Simulation summary

[HSE06] GeI2LaLu, nanosheet, two layers, turned 180°, I over Lu (remark: doubtful: the run may have ended in a false, metastable or unconverged electronic or spin state): calculated smallest direct gap = 0.557 eV
[LDA] hafnium diselenide (HfSe2), nanosheet, two layers, turned 180°, Se over a hollow: calculated smallest direct gap = 0.819 eV
[PBE+D3(BJ)] gallium selenide (GaSe), nanosheet, two layers, turned 180°, Se over a hollow: calculated smallest direct gap = 1.518 eV
[PBE] SSeW, nanosheet, two layers, parallel, S over Se: calculated smallest direct gap = 1.151 eV
[RPBE] BrPZn2, nanosheet, two layers, parallel, Br over Br: calculated smallest direct gap = 0.220 eV
[r²SCAN+D3(BJ)] tin disulfide (SnS2), nanosheet, two layers, parallel, S over a deeper S: calculated smallest direct gap = 2.151 eV
[r²SCAN+rVV10] WS2, sheet, two layers, turned 180°, S over W: calculated smallest direct gap = 1.934 eV
[PBE+D3(BJ)] indium sulfide (In2S3), nanosheet, two layers, turned 180°, S over S: calculated smallest direct gap = 1.031 eV
[PBE+rVV10L] platinum diselenide (PtSe2), nanosheet, two layers, turned 180°, Se over Se: calculated smallest direct gap = 1.021 eV
[LDA] BiS3Sb, nanosheet, two layers, turned 180°, S over S: calculated smallest direct gap = 0.849 eV
[PBE] zirconium disulfide (ZrS2), nanosheet: calculated smallest direct gap = 1.681 eV
[HSE06] BiSbSeTe2, nanosheet: calculated smallest direct gap = 1.452 eV
[PBE+D3(BJ)] titanium diselenide (TiSe2), nanosheet, two layers, turned 180°, Se over Se: calculated smallest direct gap = 0.728 eV
[HSE06] ordered In0.5Ga0.5S, nanosheet, two layers, parallel, S over In: calculated smallest direct gap = 2.433 eV
[HSE06@PBE] tin diselenide (SnSe2), nanosheet: calculated smallest direct gap = 1.821 eV
[r²SCAN+rVV10] indium monotelluride (InTe), nanosheet: calculated smallest direct gap = 2.121 eV
[HSE06] indium monoselenide (InSe), nanosheet: calculated smallest direct gap = 2.538 eV
[PBEsol+D3(BJ)] ordered In0.5Ga0.5Se, nanosheet, two layers, turned 180°, Se over In: calculated smallest direct gap = 1.067 eV
[r²SCAN] MoSeTe, nanosheet, two layers, turned 180°, Te over Mo: calculated smallest direct gap = 0.846 eV
[HSE03] Se2SnZn, nanosheet, two layers, parallel, Se over a hollow: calculated smallest direct gap = 1.213 eV